Calculated properties

| formula | space group | theory | result |
|---|---|---|---|
| YScMg | I4mm | r²SCAN | μ_0M 0.16 T; spin polarization P at the Fermi energy -3 % |
| Fe9Ti7O24 | P1 | r²SCAN+U | μ_0M 0.055 T |